According to rev-vdW-DF2, a single W-for-Ti substitution 3.1 Å under the mixed Si–Ti termination of TiSi(210) (setting with a > c > b) (remark: this method missed its lab check on pure metals) has a substitution energy (W taken from solid W, Ti returned to solid Ti) of 1.26 eV and a segregation energy (from the like site 5.1 Å deep, negative if this site is favored) of -0.13 eV.